Computed values

NbAl3 (space group I4/mmm), D022 structure, in uniaxial strain normal to (100), lateral lattice held | r2SCAN (remark: past the first instability in r2SCAN) | in-plane normal stress along [010] at maximum stress (tension positive): 12.3 GPa | in-plane normal stress perpendicular to [010] at maximum stress (tension positive): 4.60 GPa | min. Nb-Al distance at max. stress (neighbors defined at zero strain): 2.84 Å | d_max(Nb–Al) at peak stress over pairs that are neighbors at zero strain: 3.23 Å | shortest Al–Al bond length at peak stress among bonds present in the unstrained crystal: 2.91 Å | maximum Al-Al distance at maximum stress among pairs that are neighbors at zero strain: 3.17 Å
cubic silicon carbide (space group F-43m), strained along the (111) plane normal, no lateral cell relaxation | r2SCAN | in-plane normal stress along [1-10] at maximum stress (tension positive): 2.49 GPa | in-plane normal stress perpendicular to [1-10] at maximum stress (tension positive): 2.49 GPa | min. Si-C distance at max. stress (neighbors defined at zero strain): 1.9 Å | d_max(Si–C) at peak stress over pairs that are neighbors at zero strain: 2.23 Å
tetragonal tantalum trialuminide (space group I4/mmm), D0₂₂ structure, uniaxial strain (not stress) normal to (001), lateral lattice constrained | r2SCAN (remark: past the first instability in r2SCAN) | in-plane normal stress along [100] at maximum stress (tension positive): 5.19 GPa | in-plane normal stress perpendicular to [100] at maximum stress (tension positive): 5.19 GPa | min. Ta-Al distance at max. stress (neighbors defined at zero strain): 2.71 Å | d_max(Ta–Al) at peak stress over pairs that are neighbors at zero strain: 3.26 Å | shortest Al–Al bond length at peak stress among bonds present in the unstrained crystal: 2.71 Å | maximum Al-Al distance at maximum stress among pairs that are neighbors at zero strain: 3.26 Å